Computed values

At the RPBE ΔSCF on r2SCAN+rVV10 geometries level, a C atom (bonded to O and Co) of intact adsorbed Co(CO)3(NO) on bare Cu(111) surface (coverage 1.14 per nm²) (remark: its lab check passed, but had no case like this) shows a C 1s BE (vs. EF, one-point calibration to experiment) of 286.11 eV.
According to PBEsol ΔSCF on r2SCAN+rVV10 geometries, a C atom (in a molecule with no bond to the surface; bonded to N and 2 C; C-N 1.36 Å, C-C 1.40 to 1.41 Å) of intact adsorbed benzotriazole on hydroxylated α-Al2O3(0001), with 15.3 bridging OH per nm² (coverage 0.73 per nm²) (remark: its lab check passed, but had no case like this) has a C 1s core ionization energy (relative to the vacuum level of the surface with no adsorbate, calibrated using one experimental peak) of 290.51 eV.
At the RPBE ΔSCF on r2SCAN+rVV10 geometries level, a C atom (in CO; bonded to O, and to 2 W of the surface) of the adsorbed product of the step Co(C5H5)(CO)* → Co(C5H5)* + CO* (earlier: CoCp(CO)2 dissociates at its bond to CO) on bare W(110) surface (coverage 0.88 per nm²) (remark: its lab check passed, but had no case like this; the product may have lower forms) shows a C 1s BE (vs. EF, one-point calibration to experiment) of 284.93 eV.
According to PBEsol ΔSCF on r2SCAN+rVV10 geometries, a C atom (bonded to 3 H and N; C-N 1.46 Å) of intact adsorbed Sn(NMe2)4 on pristine monoclinic ZrO2(-111) (coverage 0.75 per nm²) (remark: its lab check passed, but had no case like this) has a C 1s core ionization energy (relative to the vacuum level of the surface with no adsorbate, calibrated using one experimental peak) of 290.62 eV.
At the PBEsol ΔSCF on r2SCAN+rVV10 geometries level, a C atom (in a molecule with no bond to the surface; bonded to H, N and 2 C; one of 2 alike) of intact adsorbed SiH3(NiPr2) on bare Ir(111) surface (coverage 0.98 per nm²) (remark: its lab check passed, but had no case like this; at best metastable, as a reacted form is lower) shows a C 1s BE (vs. EF, one-point calibration to experiment) of 284.63 eV.
At the HSE06 ΔSCF on r2SCAN+rVV10 geometries level, a C atom (in a molecule with no bond to the surface; bonded to 2 H and 2 C) of intact adsorbed EtCOOH on (0001)-oriented β-Si3N4 with surface concentrations of 6.0 × 10¹⁴ NH2/cm² and 6.0 × 10¹⁴ NH/cm² (coverage 0.67 per nm²) (remark: its lab check passed, but had no case like this) shows a C 1s core ionization energy (relative to the vacuum level of the surface with no adsorbate, calibrated using one experimental peak) of 289.62 eV.
At the HSE06 ΔSCF on r2SCAN+rVV10 geometries level, a C atom (in a molecule with no bond to the surface; bonded to H and 2 C) of intact adsorbed 2,2,6,6-tetramethyl-3,5-heptanedione (enol) on α-cristobalite SiO2(101) with 2.4 OSiMe3 and 2.4 OH per nm² (coverage 0.61 per nm²) (remark: its lab check passed, but had no case like this; one of several forms of this termination) shows a C 1s core ionization energy (relative to the vacuum level of the surface with no adsorbate, calibrated using one experimental peak) of 289.69 eV.
According to r2SCAN ΔSCF on r2SCAN+rVV10 geometries, a C atom (in C4H12NSi; bonded to 3 H and C; one of 2 alike) of the adsorbed product of the step O-H* + SiH2(NEt2)2 → O-SiH2(NEt2)* + HNEt2 on wurtzite ZnO(10-10) hydroxylated to 3.0 terminal and 3.0 bridging OH plus 3.0 adsorbed H2O per nm² (coverage 0.75 per nm²) (remark: its lab check passed, but had no case like this; the product may have lower forms) has a C 1s core ionization energy (relative to the vacuum level of the surface with no adsorbate, calibrated using one experimental peak) of 289.40 eV.